Computed values

r2SCAN meta-GGA run on tetragonal FePbRa2O6 (space group I4mm) finished: volumetric mass density = 9.11 g/cm³, formation energy with respect to competing phases = 54 meV atom⁻¹, atomisation energy per atom = 4.71 eV atom⁻¹